Computed values

At the r2SCAN+rVV10//rev-vdW-DF2 level, the reaction Ru(C2H5)Cp(CO)2* + O* → Ru(cyclo[CCHCHCHCH])(C2H5)(CO)2* + OH* on Ru(10-11) (remark: the same calculation in rev-vdW-DF2 missed its lab check; a lower minimum lies just before the saddle) shows an activation barrier from the separately adsorbed reactants of 0.75 eV.

At the r2SCAN+rVV10//rev-vdW-DF2 level, the reaction NH3* + Cl* → NH2* + HCl* on Mo(110) (remark: the same calculation in rev-vdW-DF2 missed its lab check; probably too high; only an estimate, as no saddle converged) shows an activation barrier from the separately adsorbed reactants of 1.88 eV.